First-principles data

formula, symmetry, theory, remark, NbPd₂–TiPd₂ mixing energy (I4/mmm endmembers as reference) [meV/atom]
NbPd₄Ti, No. 65, SOGGA, doubtful: the cell and its end members may not have kept one structure, -13.46